{"compound": "H-passivated Si(001)-(2×1)", "system": "reaction BCl3(g) + H* → BCl2* + HCl(g) (exchange with a surface group; the two bonds swap partners) at a surface Si atom, 2.36 nm² cell", "method": "RPBE//r2SCAN+rVV10", "remark": "not checked against measurements", "adsorption energy before reaction (negative if bound) [eV]": 0.20, "reaction energy (from the separated reactants to the separated products) [eV]": 0.83, "reaction energy (from the separated reactants to the adsorbed products, before desorption) [eV]": 1.02, "desorption energy of the gaseous product [eV]": -0.19}
{"compound": "α-cristobalite SiO2(101) with 4.9 single Si-OH groups per nm²", "system": "etch step (*O)3Si(OH) + FNO(g) → (*O)3SiF + OH(NO)(g) (FNO replacing OH), 1.63 nm² cell", "method": "r2SCAN+rVV10", "remark": "not checked against measurements", "adsorption energy before reaction (negative if bound) [eV]": -0.51, "reaction energy (from the separated reactants to the separated products) [eV]": -0.43, "reaction energy (from the separated reactants to the separated products, at the best site found) [eV]": -0.52, "reaction energy (from the separated reactants to the adsorbed products, before desorption) [eV]": -0.82, "desorption energy of the gaseous product [eV]": 0.40}